crystal	space group	system	theory	volume [Å³/atom]
CoCu3	Cmmm	+1.5% biaxial strain in the (001) plane	PBEsol	11.3
monoclinic W4S5Se3	#6	(001) plane strained biaxially by +2%	r2SCAN+D3(BJ)	19.6